Calculated properties

CoPdNi4 (Cmmm), under biaxial strain of +2.25% in the (001) plane / PBEsol / lowest Γ-point phonon frequency excluding acoustic modes (imaginary reported as negative): 136.4 1/cm
MoTeS4 (P2/m), under biaxial strain of +3% in the (100) plane / HSE06 / net magnetization: 0.33 μB/atom
NiC2N2Se2 (C2/m) / HSE06 / computed E_gap: 2.23 eV
KPtF6 (R-3) / PBEsol / elastic constant C33: 31.16 GPa / elastic constant C44: 6.64 GPa / polycrystalline Poisson's ratio ν (Hill average): 0.280 / vL (polycrystal): 2.300 km s⁻¹ / speed of sound (shear waves, polycrystal): 1.271 km s⁻¹ / θD from the mean sound velocity: 171.3 K
SrZrN2 (R-3m) / PBEsol / mean atomic volume: 14.2 Å³/atom
Ir3Zn (P-6m2) / PBEsol / θD from the mean sound velocity: 371.2 K
HfTiAgCu (P4mm) / optB88-vdW (remark: doubtful: it includes the strain energy of another functional's geometry) / heat of formation: -0.11 eV per atom
Ba2CuAg (R3m) / PET-OMat-S (machine-learned potential) (remark: without LO-TO splitting) / highest Γ-point phonon frequency: 138 1/cm
CuSi2 (Fm-3m) / AM05 / lowest Γ-point phonon frequency excluding acoustic modes (imaginary reported as negative): 242.7 1/cm
CsK3RbF5 (Cm) / r2SCAN / theoretical density: 3.384 g cm⁻³ / mean nearest-neighbor separation: 2.670 angstrom / cell parameter a: 12.99 angstrom / lattice constant b: 3.897 angstrom / unit-cell parameter c: 9.581 angstrom / conventional-cell β: 119.4 deg
ordered In0.5Al0.5N (R3m), under biaxial strain of +3% in the (10-10) plane / HSE06 / computed direct gap Eg,dir: 1.538 eV [experiment: In0.5Al0.5N (alloy, wurtzite, P63mc): optical gap 2.56 eV (film, sputtered on sapphire, degenerate n-type 10^20-10^21 cm-3, Burstein-Moss shifted)]
L21 MnRh2Ti, in the MnRh2Ga lattice / PBEsol (remark: without LO-TO splitting) / highest Γ-point phonon frequency: 261 1/cm
In3Al3NP5 (P3m1), +0.5% uniaxial strain along [1-100] / r2SCAN / lowest Γ-point phonon frequency excluding acoustic modes (imaginary reported as negative): 39.64 1/cm
YRhTe (F-43m) / r2SCAN / computed direct gap Eg,dir: 0.584 eV
ZrCuGaAl (Pmmm) / r2SCAN / mean atomic volume: 16.1 Å³/atom
ZnPdAu6 (I4/mmm), in the CdPdAu6 lattice / r2SCAN / computed E_gap: 0.00 eV